Calculated properties

Calculations on samarium rhenium oxide (Sm$_{2}$ReO$_{5}$) in P4/n, no. 85 with r²SCAN yield an electron effective mass of 1.10 mₑ. With r²SCAN, we obtain for PtAuSn6 in C2/m a tin 5p occupation number per atom of 2.5 and a normalized first moment of the occupied Sn 5p projected density of states about E$_{F}$ of -2.81 eV. With r²SCAN, we obtain for SrMg$_{2}$CoGa intermetallic in P4/mmm, no. 123 an ω$_{p}$ of 1.74 eV, an rms Fermi velocity ⟨v_F²⟩^(1/2) of 2.79 ×10⁵ m/s, a λ × ρ$_{0}$ of 53.4 ×10⁻¹⁶ Ω m², a smallest principal plasma frequency of 1.57 eV, an ω$_{p}$,max of 2.04 eV and a ρλ product along the best axis of 38.3 ×10⁻¹⁶ Ω m². With r²SCAN, we obtain for Ba$_{2}$AgZn$_{3}$ intermetallic in Fmmm, no. 69 a mean Bader charge on barium atoms of 1.19 e, a mean Bader charge on silver atoms of -0.83 e and a mean Bader charge on zinc atoms of -0.52 e.